DFT results

| crystal | symmetry | case | theory | result | measured |
|---|---|---|---|---|---|
| Sc₅Si₂Bi | #69 | Zn at the Si position, 1 in 8 | DFT (r2SCAN) | lattice parameter a 10.43 Å; lattice parameter b 10.35 Å; lattice parameter c 12.67 Å; ⟨d⟩ from the doped site to its 9 NNs 2.823 Å; ΔV_atom/V_atom 0.297 % | - |
| NiRhF₆ | #149 | - | DFT (PBEsol) | lattice parameter a 4.770 Å; lattice parameter c 4.511 Å; ρ 5.149 g/cc; mean nearest-neighbour distance 1.938 Å; shortest nearest-neighbor distance 1.935 Å | - |
| SnGe2Si5 | Amm2 | - | DFT (r2SCAN) | lattice parameter a 3.973 Å; lattice parameter b 7.993 Å; lattice parameter c 11.28 Å | - |
| Co₂WSi₂ | #139 | Ti at the W position, 1 in 5 | DFT (r2SCAN) | lattice parameter a 3.532 Å; lattice parameter c 9.758 Å; ⟨d⟩ from the doped site to its 16 NNs 2.883 Å; ΔV_atom/V_atom 0.473 % | - |
| Sb2Te3 | C2/m | - | r2SCAN+D3(BJ) | lattice parameter a 7.416 Å; lattice parameter b 4.277 Å; lattice parameter c 10.63 Å; ρ 6.346 g/cc; mean nearest-neighbour distance 3.030 Å; average distance from Te to its 3 nearest neighbors 3.052 Å | Sb2Te3 (R-3m): density 6.57 g/cm³ |
| Ga₂Se₂Te | #109 | Ge at the Ga position, 1 in 16 | DFT (r2SCAN) | lattice parameter a 7.367 Å; lattice parameter c 10.80 Å; ⟨d⟩ from the doped site to its 4 NNs 2.612 Å; ΔV_atom/V_atom 0.411 % | - |
| MnWN₂ | #194 | Sn at the W position, 1 in 8 | DFT (PBEsol) | lattice parameter a 2.840 Å; lattice parameter c 10.63 Å; ⟨d⟩ from the doped site to its 6 NNs 2.273 Å; ΔV_atom/V_atom 1.191 % | - |
| CsInBr₃ | #139 | Hg at the In position (site 1 of 2), 1 in 6 | DFT (r2SCAN) | lattice parameter a 8.064 Å; lattice parameter c 11.49 Å; ⟨d⟩ from the doped site to its 6 NNs 2.963 Å; ΔV_atom/V_atom -2.392 % | - |